Calculated properties

At the DFT-HSE06 level, Ge on Zr's site next to a vacancy of O in monoclinic ZrO2 [P21/c] (charge +1, spin 1/2, on the O site with 3 Zr at a mean 2.09 Å, about C1 symmetry, nucleus: O with 1 Ge at 1.87 Å and 3 Zr at 2.19 to 2.34 Å, 1.87 Å from the atom with the most spin) (remark: this charge is never the stable one) shows a l = 1 component of the spin population in the atom's PAW sphere of 0.018 electrons.